DFT results

Within r²SCAN+rVV10, Fm-3m NaI (100) on top of F-43m BP (100) is found to have an ideal work of separation (W_sep) of 0.343 J/m², a shortest nearest-neighbour distance across the interface of 2.94 angstrom and an interface dipole of -0.749 eV.
Fe(110) on Mo2C(111) (ζ-Fe2N structure) was studied in r²SCAN+rVV10, where its separation work equals 4.06 J/m², its work of adhesion (capped at twice the metal surface energy) equals 4.06 J/m², its wetting angle equals 64.6 degrees and its interfacial spacing d equals 1.48 angstrom.
Within r²SCAN+rVV10, Fm-3m NaBr (100) on top of Fm-3m CrN (100) is found to have an ideal work of separation (W_sep) of 0.417 J/m², a shortest nearest-neighbour distance across the interface of 3.04 angstrom and an interface dipole of -0.799 eV.
Within r²SCAN+rVV10, P63/m Nb3Te4 (10-10) on top of Fm-3m CdF2 (110) (remark: this method failed a lab check: work of separation) is found to have an ideal work of separation (W_sep) of 1.20 J/m².